{"formula": "YNiIr2Si2", "sg": "Imma, No. 74", "xc": "r²SCAN", "Vzz at the Ir nucleus [×10²¹ V/m²]": 5.84, "EFG asymmetry parameter η at the Ir site": 0.64, "absolute value of the nuclear quadrupole coupling constant of iridium [MHz]": 115, "max. NQR freq. (Ir) [MHz]": 61.4}
{"formula": "Ti2VPt", "sg": "P42/mmc", "xc": "r²SCAN", "Vzz at the Pt nucleus [×10²¹ V/m²]": 6.30, "EFG asymmetry parameter η at the Pt site": 0.23}
{"formula": "Ce3NiPt2In3", "sg": "P-62m, No. 189", "xc": "r²SCAN", "Vzz at the Pt nucleus [×10²¹ V/m²]": 43.2, "EFG asymmetry parameter η at the Pt site": 0.00}
{"formula": "Sr3Ir2Zn4", "sg": "C2/m, No. 12", "xc": "r²SCAN", "Vzz at the Ir nucleus [×10²¹ V/m²]": 11.6, "EFG asymmetry parameter η at the Ir site": 0.62, "absolute value of the nuclear quadrupole coupling constant of iridium [MHz]": 230, "max. NQR freq. (Ir) [MHz]": 122}
{"formula": "Ca2Ir5InB2", "sg": "P4/mbm", "xc": "r²SCAN", "Vzz at the B nucleus [×10²¹ V/m²]": -0.27, "EFG asymmetry parameter η at the B site": 0.81}
{"formula": "Hf2IrSi2", "sg": "Immm, No. 71", "xc": "r²SCAN", "Vzz at the Hf nucleus [×10²¹ V/m²]": -2.85, "EFG asymmetry parameter η at the Hf site": 0.44, "absolute value of the nuclear quadrupole coupling constant of hafnium [MHz]": 232, "max. NQR freq. (Hf) [MHz]": 48.7, "Vzz at the Ir nucleus [×10²¹ V/m²]": 11.0, "EFG asymmetry parameter η at the Ir site": 0.11}
{"formula": "LaY2Mg3Ir2Pt", "sg": "Amm2, No. 38", "xc": "r²SCAN", "Vzz at the Ir nucleus [×10²¹ V/m²]": 17.2, "EFG asymmetry parameter η at the Ir site": 0.92, "absolute value of the nuclear quadrupole coupling constant of iridium [MHz]": 339, "max. NQR freq. (Ir) [MHz]": 192, "Vzz at the Pt nucleus [×10²¹ V/m²]": 8.50, "EFG asymmetry parameter η at the Pt site": 0.34}
{"formula": "CaY2Ga2", "sg": "P4/mbm", "xc": "r²SCAN", "Vzz at the Ga nucleus [×10²¹ V/m²]": -3.66, "EFG asymmetry parameter η at the Ga site": 0.44, "absolute value of the nuclear quadrupole coupling constant of gallium [MHz]": 15.2, "max. NQR freq. (Ga) [MHz]": 7.82}
{"formula": "Zr2Pd3Au", "sg": "P4mm, No. 99", "xc": "r²SCAN", "Vzz at the Au nucleus [×10²¹ V/m²]": -18.0, "EFG asymmetry parameter η at the Au site": 0.00, "absolute value of the nuclear quadrupole coupling constant of gold [MHz]": 238, "max. NQR freq. (Au) [MHz]": 119}
{"formula": "Rb4AuOI", "sg": "Cmcm, No. 63", "xc": "r2SCAN+rVV10", "Vzz at the Au nucleus [×10²¹ V/m²]": -1.05, "EFG asymmetry parameter η at the Au site": 0.87, "absolute value of the nuclear quadrupole coupling constant of gold [MHz]": 13.9, "max. NQR freq. (Au) [MHz]": 7.77}
{"formula": "Sr8NiPd2", "sg": "C2/m, No. 12", "xc": "r2SCAN+rVV10", "Vzz at the Ni nucleus [×10²¹ V/m²]": 1.62, "EFG asymmetry parameter η at the Ni site": 0.87, "absolute value of the nuclear quadrupole coupling constant of nickel [MHz]": 6.33, "max. NQR freq. (Ni) [MHz]": 3.54, "Vzz at the Pd nucleus [×10²¹ V/m²]": 6.37, "EFG asymmetry parameter η at the Pd site": 0.51}
{"formula": "Mg2FeIrGe2", "sg": "Ibam, No. 72", "xc": "r²SCAN", "Vzz at the Ir nucleus [×10²¹ V/m²]": 5.99, "EFG asymmetry parameter η at the Ir site": 0.25, "absolute value of the nuclear quadrupole coupling constant of iridium [MHz]": 118, "max. NQR freq. (Ir) [MHz]": 59.7}
{"formula": "Zr3RhPt2Zn2Al", "sg": "Amm2, No. 38", "xc": "r²SCAN", "Vzz at the Pt nucleus [×10²¹ V/m²]": 35.9, "EFG asymmetry parameter η at the Pt site": 0.10}
{"formula": "Hf2TiPt", "sg": "P4/mmm, No. 123", "xc": "r²SCAN", "Vzz at the Pt nucleus [×10²¹ V/m²]": -31.9, "EFG asymmetry parameter η at the Pt site": 0.00}
{"formula": "C10H10AuN2S8", "sg": "P-1", "xc": "r2SCAN+rVV10", "Vzz at the Au nucleus [×10²¹ V/m²]": 14.9, "EFG asymmetry parameter η at the Au site": 0.55, "absolute value of the nuclear quadrupole coupling constant of gold [MHz]": 197, "max. NQR freq. (Au) [MHz]": 103}
{"formula": "CsAgHgS2", "sg": "Cmme, No. 67", "xc": "r2SCAN+rVV10", "Vzz at the Hg nucleus [×10²¹ V/m²]": 7.12, "EFG asymmetry parameter η at the Hg site": 0.57, "absolute value of the nuclear quadrupole coupling constant of mercury [MHz]": 66.7, "max. NQR freq. (Hg) [MHz]": 35.1}
{"formula": "SrRhPtSi2", "sg": "I-4m2, No. 119", "xc": "r²SCAN", "Vzz at the Pt nucleus [×10²¹ V/m²]": -3.68, "EFG asymmetry parameter η at the Pt site": 0.00}
{"formula": "MnRh14Ir", "sg": "P4/mmm, No. 123", "xc": "r²SCAN", "Vzz at the Ir nucleus [×10²¹ V/m²]": 1.39, "EFG asymmetry parameter η at the Ir site": 0.00}
{"formula": "La3Mg3PtAu2", "sg": "P-62m", "xc": "r²SCAN", "Vzz at the Pt nucleus [×10²¹ V/m²]": -1.84, "EFG asymmetry parameter η at the Pt site": 0.00, "Vzz at the Au nucleus [×10²¹ V/m²]": 28.6, "EFG asymmetry parameter η at the Au site": 0.00}
{"formula": "BaIrO3 (barium iridate)", "sg": "P63/mmc, No. 194", "xc": "r²SCAN", "Vzz at the Ir nucleus [×10²¹ V/m²]": 25.8, "EFG asymmetry parameter η at the Ir site": 0.00}
{"formula": "TaRuRhIr", "sg": "Pmmm", "xc": "r²SCAN", "Vzz at the Ta nucleus [×10²¹ V/m²]": 2.80, "EFG asymmetry parameter η at the Ta site": 1, "Vzz at the Ru nucleus [×10²¹ V/m²]": -1.01, "EFG asymmetry parameter η at the Ru site": 0.95}
{"formula": "PtBi2Te", "sg": "Pnma, No. 62", "xc": "r2SCAN+rVV10", "Vzz at the Te nucleus [×10²¹ V/m²]": -7.70}
{"formula": "V2Ni8Pt", "sg": "C2/m, No. 12", "xc": "r²SCAN", "Vzz at the Pt nucleus [×10²¹ V/m²]": -16.1, "EFG asymmetry parameter η at the Pt site": 0.11}
{"formula": "Sr2Pt3Au4", "sg": "Fmmm, No. 69", "xc": "r²SCAN", "Vzz at the Au nucleus [×10²¹ V/m²]": -21.7, "EFG asymmetry parameter η at the Au site": 0.13}